We ran r²SCAN+rVV10 on In4S3 (Pnnm) and found that its mass density is 5.20 g/cc, its signed distance to the hull of all other phases (positive above) is 21 meV atom⁻¹ and its atomization energy per atom is 3.42 eV atom⁻¹. We ran r2SCAN on BaCa2MgSi2O8 (P-3) and found that its mass density is 4.08 g/cc, its signed distance to the hull of all other phases (positive above) is -8 meV atom⁻¹ and its atomization energy per atom is 6.12 eV atom⁻¹. When Nb2ReMn3 (P63/mmc) is calculated with r2SCAN, the mass density is 10.03 g/cc, the signed distance to the hull of all other phases (positive above) is 25 meV atom⁻¹, the atomization energy per atom is 5.10 eV atom⁻¹ and the Fermi-level density of states is 0.88 per eV per atom. When MgTi2Rh3 (P4/mmm) is calculated with r2SCAN, the mass density is 8.01 g/cc, the atomization energy per atom is 5.39 eV atom⁻¹ and the Fermi-level density of states is 0.593 per eV per atom. When Ag2HgSnTe2S2 (C2) is calculated with r²SCAN+rVV10, the mass density is 6.29 g/cc, the signed distance to the hull of all other phases (positive above) is 60 meV atom⁻¹ and the atomization energy per atom is 2.92 eV atom⁻¹. When Zn4Ni5Te3O18 (P3) is calculated with r²SCAN+U, the mass density is 6.42 g/cc and the signed distance to the hull of all other phases (positive above) is 10 meV atom⁻¹. We ran r2SCAN on Ti2Pt (I4/mmm) and found that its mass density is 10.15 g/cc, its signed distance to the hull of all other phases (positive above) is 52 meV atom⁻¹, its atomization energy per atom is 5.76 eV atom⁻¹ and its Fermi-level density of states is 0.52 per eV per atom. We ran r2SCAN on Y2Ge2O7 (P41212) and found that its mass density is 5.01 g/cc, its signed distance to the hull of all other phases (positive above) is 8 meV atom⁻¹ and its atomization energy per atom is 6.11 eV atom⁻¹. We ran r2SCAN on MgPd5Se (P4/mmm) and found that its mass density is 9.44 g/cc, its signed distance to the hull of all other phases (positive above) is -13 meV atom⁻¹, its atomization energy per atom is 3.97 eV atom⁻¹ and its Fermi-level density of states is 0.35 per eV per atom. When Sc2Tc (I4/mmm) is calculated with PBEsol, the mass density is 5.36 g/cc, the signed distance to the hull of all other phases (positive above) is 12 meV atom⁻¹ and the Fermi-level density of states is 1.05 per eV per atom. When Ti3SnN2 (P63/mmc) is calculated with r2SCAN, the mass density is 6.38 g/cc, the signed distance to the hull of all other phases (positive above) is 34 meV atom⁻¹, the atomization energy per atom is 5.87 eV atom⁻¹ and the Fermi-level density of states is 0.57 per eV per atom. We ran r2SCAN on CrIr5 (Cmmm) and found that its mass density is 20.13 g/cc, its signed distance to the hull of all other phases (positive above) is 22 meV atom⁻¹, its atomization energy per atom is 6.67 eV atom⁻¹ and its Fermi-level density of states is 0.75 per eV per atom. We ran r²SCAN+rVV10 on NaCuIn2Te4 (I-4) and found that its mass density is 5.14 g/cc, its signed distance to the hull of all other phases (positive above) is 49 meV atom⁻¹ and its atomization energy per atom is 3.05 eV atom⁻¹. We ran r²SCAN+U on inverse spinel MgFe2O4 (P4122) and found that its mass density is 4.52 g/cc and its signed distance to the hull of all other phases (positive above) is -24 meV atom⁻¹. In the lab, MgFe2O4 (spinel, Fd-3m) shows a density of 4.52 g/cm³ (given as specific gravity). When BaAg2SiS4 (I222) is calculated with r²SCAN+rVV10, the mass density is 4.67 g/cc, the signed distance to the hull of all other phases (positive above) is -25 meV atom⁻¹ and the atomization energy per atom is 4.28 eV atom⁻¹. When Ba2MoO3F4 (Cc) is calculated with r2SCAN, the mass density is 5.25 g/cc, the signed distance to the hull of all other phases (positive above) is -28 meV atom⁻¹ and the atomization energy per atom is 5.54 eV atom⁻¹. When ordered CaHf0.125Ti0.875TeO6 (P312) is calculated with HSEsol, the mass density is 4.80 g/cc. When ScZr4N5 (Immm) is calculated with r2SCAN, the mass density is 6.69 g/cc, the signed distance to the hull of all other phases (positive above) is 9 meV atom⁻¹, the atomization energy per atom is 7.08 eV atom⁻¹ and the Fermi-level density of states is 0.30 per eV per atom. We ran r2SCAN on Sr3SiO5 (P4/ncc) and found that its mass density is 4.72 g/cc, its signed distance to the hull of all other phases (positive above) is 6 meV atom⁻¹ and its atomization energy per atom is 5.91 eV atom⁻¹. When RuBe4Zn (F-43m) is calculated with r2SCAN, the mass density is 5.90 g/cc, the signed distance to the hull of all other phases (positive above) is 83 meV atom⁻¹, the atomization energy per atom is 4.03 eV atom⁻¹ and the Fermi-level density of states is 0.57 per eV per atom. We ran r2SCAN on Zr6NiSb2 (P-62m) and found that its mass density is 7.34 g/cc, its signed distance to the hull of all other phases (positive above) is -46 meV atom⁻¹, its atomization energy per atom is 5.53 eV atom⁻¹ and its Fermi-level density of states is 0.73 per eV per atom. We ran r2SCAN on SrIr (Cmcm) and found that its mass density is 8.32 g/cc, its signed distance to the hull of all other phases (positive above) is 27 meV atom⁻¹, its atomization energy per atom is 4.79 eV atom⁻¹ and its Fermi-level density of states is 0.44 per eV per atom. When Pd4ZnAl3 (R-3m) is calculated with r2SCAN, the mass density is 8.41 g/cc, the signed distance to the hull of all other phases (positive above) is 21 meV atom⁻¹, the atomization energy per atom is 4.40 eV atom⁻¹ and the Fermi-level density of states is 0.33 per eV per atom. When Ag8Al7MoO16 (P-3m1) is calculated with r2SCAN, the mass density is 6.40 g/cc, the signed distance to the hull of all other phases (positive above) is 113 meV atom⁻¹ and the atomization energy per atom is 5.13 eV atom⁻¹.